DFT results

[r2SCAN] near-interface Ge dangling-bond defect backed by one Ge and two Si at SiO2 on relaxed Si0.75Ge0.25(001), 0.9 Å into the Si0.75Ge0.25 from interface 1, total charge 0, reaction: Ge• + HCl → Ge-Cl + H (remark: one path at one site in one model; the released atom ends up bonded, not free; an end point may not be fully relaxed; the path dips below its start; the path dips below its end; the products have a lower arrangement; not checked against measurements): reaction energy (final less initial state) = -0.27 eV
[LDA] antiparallel bilayer of Sb2Te3 in AbCaB CbAcB stacking, bottom-up stacking notation, uppercase anions (remark: not checked against measurements): interlayer spacing between the facing atomic planes = 2.732 Å, electrostatic potential step (vacuum above minus below) = 61.6 mV, interlayer shear mode of rigid layers = 15.4 cm-1, interlayer breathing mode of rigid layers = 25.4 cm-1, mean electrostatic potential at the upper layer's atoms minus the lower's = 59.0 mV
[r2SCAN] a-InGaZnO4 obtained at a quenching rate of 3 K ps⁻¹, O atom (bonded to 2 In, 1 Ga and 1 Zn; 2.57 Å from the defect) at an O vacancy holding one H (charge -1; as H on metal; the missing O was bonded to 1 In, 1 Ga and 1 Zn; nearest metals Ga at 1.6 Å, In at 1.9 Å, Zn at 1.9 Å, Ga at 3.2 Å and In at 3.5 Å) (remark: such values missed their lab check; a learned potential made the glass; metals trap two of the electrons, and in HSE06 such forms are almost never as stable as charge +1; includes a lasting rearrangement of the glass): quadrupole coupling C_Q of ¹⁷O = 6.03 MHz, field-gradient asymmetry η = 0.48
[r²SCAN+rVV10] (La, Al) co-substituted perovskite BaTiO3 (1 La on Ba sites and 1 Al on Ti sites per 8 formula units), single stress-free SQS cell, R3m (remark: not checked against measurements): share of O in the valence band edge = 0.99, share of Ti in the conduction band edge = 0.91, share of O in the conduction band edge = 0.08
[r²SCAN+rVV10//rev-vdW-DF2] scission of surface-bound CCHCC(O)CH2CH2CC into surface-bound CH2C(O)CCHC and CH2CC on Ir(100) (remark: the same calculation in rev-vdW-DF2 missed its lab check): activation barrier from the adsorbed reactant = 1.49 eV
[DD-r²SCAN] diamond-cubic Ge (Fd-3m), S on Ge's site next to interstitial F, net spin 1 μB at charge 0 and 0 μB at charge -1 (remark: one charge is never the lowest (negative U); it has rearranged away from the named sites): mass-weighted displacement ΔQ between the charge states (0/-1) = 6.61 amu^½ Å, largest displacement of an atom between the charge states (0/-1) = 0.81 Å
[PBEsol] hydroxylated monoclinic HfO2(-111), with 2.3 terminal OH and 2.3 bridging OH per nm², band of the antisymmetric Hf-O stretch of O bonded to three Hf and Mo (mixed with the antisymmetric Mo-F stretch of F bonded to Hf and Mo; the lower in wavenumber of 2 such; one mode per cell) at the reacting site after the step O-H* + MoF6 → O-MoF5* + HF, 1.3 nm² cell (remark: such values missed their lab check in r2SCAN+rVV10; other bonds also changed, which the equation doesn't show; the product may have lower forms; less sure, as it couples to atoms that were held): harmonic wavenumber = 407 cm-1
[r2SCAN] amorphous In-Ga-Zn oxide (In:Ga:Zn = 1:2:1), Ga atom (bonded to 3 O; to 4 O without the defect; 2.37 Å from the defect) at an O vacancy (charge 0; the missing O was bonded to 1 In and 2 Ga; nearest metals Ga at 1.6 Å, In at 1.9 Å, Ga at 2.4 Å, Zn at 2.8 Å and In at 3.6 Å) (remark: such values missed their lab check; a learned potential made the glass): quadrupole coupling C_Q of ⁷¹Ga = 64.3 MHz, field-gradient asymmetry η = 0.16
[rev-vdW-DF2] aluminum-assisted abstraction MoO2I2* + Al* → MoO2I* + AlI* on Mo(110) precovered with 14.3 Al per nm², cell cross-section 1.12 nm^2 (remark: this method missed its lab check on clean surfaces' barriers; it may split as it lands; only an estimate, as no saddle converged): activation barrier from the separately adsorbed reactants = 0.60 eV
[transition-state theory on r²SCAN+rVV10] Re(0001) with 8.6 F per nm² on its terrace, etch step *ReF4 + *F → ReF5(g) (the Re is an adatom, and takes F from the terrace), 1.05 nm² cell (remark: not checked against measurements; the products lie above the transition state; the reference surface relaxed to a lower form; the surface rearranged as it relaxed): log10 of the rate constant of crossing the barrier in s⁻¹ (25 °C) = 1.6, log10 of the rate constant of crossing the barrier in s⁻¹ (250 °C) = 6.1, log10 of the rate constant of crossing the barrier in s⁻¹ (600 °C) = 8.5
[r²SCAN+rVV10] bilayer of SnSSe (Se-Sn-S from the bottom) on SnSSe (S-Sn-Se from the bottom) in AbC BcA stacking, bottom-up stacking notation, uppercase anions (remark: not checked against measurements): energy relative to AbC AbC stacking = 11.16 meV per unit cell, interlayer spacing between the facing atomic planes = 3.259 Å, interlayer shear mode of rigid layers = 13.9 cm-1, interlayer breathing mode of rigid layers = 27.8 cm-1
[ωB97M-V//ωB97X-D3(BJ)] product complex of the gas-phase abstraction Sc(acac)3 + OH → Sc(CH3C(O)CHC(CH2)O)(acac)2 + H2O, doublet; acac: acetylacetonate (remark: not checked against measurements): enthalpy at 298 K relative to the separated reactants = -125.6 kJ/mol